Calculated properties

Task: estimate the DFT (PBEsol) result for a neutral H interstitial in Al1 In2 Zr3 (#123) (24 atoms per supercell).
Answer: density of states N(E) averaged over approximately EF ± 0.4 eV 0.650 states/eV per atom

Q: What does TM give for a (11-20)-oriented B4 Cr1 Ta1 surface (#191) (9.2 Å thick film) (remark: doubtful: it includes the strain energy of another functional's geometry)?
A: The surface energy σ is 3.32 J m-2.

Q: What does SevenNet-l3i5 (machine-learned potential) give for Al1 Cs2 H5 (#123)?
A: The elastic stiffness constant C44 is 14.36 GPa, the highest Γ-point phonon frequency of the simulation cell is 1358 1/cm, the νH is 0.203, the polycrystalline longitudinal sound velocity is 3.317 km s⁻¹, the transverse acoustic velocity vT in polycrystalline form is 2.025 km s⁻¹ and the θD from the mean sound velocity is 244.0 K.

Q: What does DFT (PBEsol) give for a (110)-oriented K3 Nb1 O2 S2 surface (#42) (6.9 Å thick film)?
A: The surface energy σ is 0.27 J m-2.